DFT results

According to r2SCAN (VASP, relaxed, force limit: 0.01), interface sample 1 of amorphous Ti0.62(Si,Ge)0.38 on Si0.5Ge0.5 with the Si atom at site 4 in layer 1 (2 Ti and 3 Ge neighbours) replaced by P has a segregation energy from the bulk of -1.11 eV, a shift of the electron barrier of -0.175 eV and a volume added by the dopant of -1.04 Å³.
At the r2SCAN (our DFT code, unrelaxed) level, As for Si in plane 2 (site 1, with 4 Si as neighbours) at a contact of amorphous Ti0.33Si0.67 on Si, sample 1 shows a segregation energy from the bulk of -0.602 eV and a shift of the electron barrier of -0.313 eV.
At the HSE06 (our DFT code, unrelaxed) level, Ga for Ge in plane 3 (site 5, with 2 Ge and 2 Si as neighbours) at a contact of amorphous Ti0.50(Si,Ge)0.50 on Si0.5Ge0.5, wide sample 7 shows a segregation energy from the bulk of -0.334 eV and a shift of the electron barrier of 0.299 eV.
At the HSE06+SOC level, As for Ge in the film (site 8, with 6 Ti and 1 Ge as neighbours) at a contact of amorphous Ti0.50(Si,Ge)0.50 on Si0.5Ge0.5, sample 9 shows a segregation energy from the bulk of -1.54 eV and a shift of the electron barrier of 0.0444 eV.
At the HSE06+SOC level, B for Si in plane 3 (site 2, with 4 Si as neighbours) at a contact of amorphous Ti0.50Si0.50 on Si, sample 26 shows a segregation energy from the bulk of -1.03 eV and a shift of the electron barrier of 0.376 eV.
At the PET-MAD (a learned potential, unrelaxed) level, wide sample 2 of an amorphous Ti0.50(Si,Ge)0.50 contact to Si0.5Ge0.5 with C inserted in a void within the film (site 1, without neighbours) shows a segregation energy from the bulk of 1.50 eV.
At the r2SCAN (VASP, relaxed, force limit: 0.01) level, a-Ti0.33(Si,Ge)0.67/Si0.5Ge0.5 contact sample #4 with Si-site B (plane 1, site #2, neighbors 2 × Ti, 2 × Ge, 2 × Si) shows a segregation energy from the bulk of -0.24 eV, a shift of the electron barrier of 0.131 eV and a volume added by the dopant of -8.73 Å³.
At the r2SCAN (VASP, relaxed) level, S for Si in plane 4 (site 8, with 4 Si as neighbours) at a contact of amorphous Ti0.50Si0.50 on Si, wide sample 9 shows a segregation energy from the bulk of -0.598 eV, a shift of the electron barrier of -0.533 eV and a volume added by the dopant of 0.309 Å³.
According to r2SCAN (VASP, relaxed), gallium incorporated interstitially in an amorphous Ti0.50Si0.50 film contacting Si (site 1 of sample 10, with 2 titanium and 8 silicon neighbors) has a segregation energy from the bulk of -0.501 eV, a shift of the electron barrier of 0.0303 eV and a volume added by the dopant of 4.26 Å³.
According to HSE06+SOC, the selenium atom replacing silicon at film site 2, with 5 titanium and 2 silicon neighbours, in wide sample 4 of an amorphous Ti0.50Si0.50 contact to silicon has a segregation energy from the bulk of -1.68 eV and a shift of the electron barrier of 0.0035 eV.
At the PET-MAD (a learned potential, unrelaxed) level, the indium dopant replacing silicon at site 4 of atomic plane 2 (coordinated by 4 Si) at the interface between silicon and amorphous Ti0.50Si0.50, sample 20 shows a segregation energy from the bulk of -0.518 eV.
At the PET-MAD (a learned potential, unrelaxed) level, sulfur replacing germanium at site 1 (surrounded by 1 Ti and 4 Ge) in atomic plane 1 of sample 1 of an amorphous Ti0.50Ge0.50 contact on germanium shows a segregation energy from the bulk of -1.45 eV.
At the r2SCAN (VASP, relaxed, force limit: 0.015, k points: 4, spin orbit: False) level, Sb for Si in plane 4 (site 1, with 1 Ge and 3 Si as neighbours) at a contact of amorphous Ti0.33(Si,Ge)0.67 on Si0.5Ge0.5, sample 4 shows a segregation energy from the bulk of -0.281 eV, a shift of the electron barrier of -0.590 eV and a volume added by the dopant of 8.44 Å³.
At the HSE06+SOC level, the selenium dopant replacing silicon at site 2 of atomic plane 2 (coordinated by 4 Si) at the interface between silicon and amorphous Ni0.50Si0.50, sample 4 shows a segregation energy from the bulk of -1.65 eV and a shift of the electron barrier of -0.651 eV.
According to HSE06 (our DFT code, unrelaxed), Se for Si in plane 3 (site 2, with 1 Ge and 3 Si as neighbours) at a contact of amorphous Ti0.50(Si,Ge)0.50 on Si0.5Ge0.5, sample 13 has a segregation energy from the bulk of -0.948 eV and a shift of the electron barrier of -0.508 eV.
According to r2SCAN (our DFT code, on VASP's structure), S replacing Si in atomic layer 5 of the interface between amorphous Ti0.50(Si,Ge)0.50 and Si0.5Ge0.5 (site 4, coordinated to 4 Si, wide sample 5) has a segregation energy from the bulk of -0.64 eV and a shift of the electron barrier of -0.489 eV.